Calculated properties

Crystal & Space group & System & Functional & Remark & Result \\
\hline
low quartz (SiO₂) & - & Ir_Si, energetically preferred configuration in each charge state & DD-r2SCAN & the supercell may bias an open shell's anisotropy; not checked against measurements & rate of change of formation energy with (001) in-plane biaxial tensile strain at charge 0 -99 meV/%; lowest slope of formation energy vs. tensile strain among defect orientations, uniaxial stress along [100], charge 0 -64 meV/%; strain sensitivity of the defect formation energy under [100] uniaxial tensile stress, signed maximum over orientations (q = 0) -1 meV/% \\
ferroelectric orthorhombic HfO₂ & - & Si_Hf-Va_O pair, energetically preferred configuration in each charge state & DFT-r2SCAN & the supercell may bias an open shell's anisotropy; not checked against measurements & change in formation energy per unit tensile biaxial strain in the (001) plane for charge state +1 with the Fermi level at the valence band maximum 88 meV/%; formation energy change per unit tensile strain under [100] uniaxial stress, q = +1, E_F at the valence band maximum -33 meV/% \\
monoclinic ZrO₂ & P2₁/c, monoclinic & Nb_Zr, energetically preferred configuration in each charge state & DD-r2SCAN & the supercell may bias an open shell's anisotropy; not checked against measurements & change in formation energy per unit tensile biaxial strain in the (001) plane for charge state -1 with the Fermi level at the valence band maximum -51 meV/%; formation energy change per unit tensile strain under [100] uniaxial stress, q = -1, E_F at the valence band maximum -59 meV/% \\
theta-Al₂O₃ & - & Va_O-Va_O pair, energetically preferred configuration in each charge state & DD-r2SCAN & the supercell may bias an open shell's anisotropy; not checked against measurements & change in formation energy per unit tensile biaxial strain in the (001) plane for charge state -1 with the Fermi level at the valence band maximum 32 meV/%; formation energy change per unit tensile strain under [100] uniaxial stress, q = -1, E_F at the valence band maximum -8 meV/% \\
InGaZnO₄ & P2/m, monoclinic & Li_Zn-Hᵢ pair, cation-ordered structure, lowest-energy configuration for each charge state & DFT-HSE06 & the supercell may bias an open shell's anisotropy; not checked against measurements & change in formation energy per unit tensile biaxial strain in the (001) plane for charge state +1 with the Fermi level at the valence band maximum 58 meV/%; formation energy change per unit tensile strain under [100] uniaxial stress, q = +1, E_F at the valence band maximum 13 meV/% \\
β-Ga₂O₃ & - & Rh_Ga, energetically preferred configuration in each charge state & DFT-r2SCAN & the supercell may bias an open shell's anisotropy; not checked against measurements & change in formation energy per unit tensile biaxial strain in the (001) plane for charge state +2 with the Fermi level at the valence band maximum -24 meV/%; formation energy change per unit tensile strain under [100] uniaxial stress, q = +2, E_F at the valence band maximum 18 meV/% \\
beta-Si₃N₄ & - & Pd_Si, energetically preferred configuration in each charge state & DD-r2SCAN & the spin is unsure; the supercell may bias an open shell's anisotropy; not checked against measurements & change in formation energy per unit tensile biaxial strain in the (001) plane for charge state -1 with the Fermi level at the valence band maximum -276 meV/%; minimum ∂E_form/∂ε over orientations, uniaxial tension along [100] with lateral relaxation, charge state -1, Fermi level at E_v -127 meV/%; max. dE_f/dε over orientations (uniaxial stress ∥ [100], tensile ε > 0, q = -1, E_F = E_VBM) -37 meV/% \\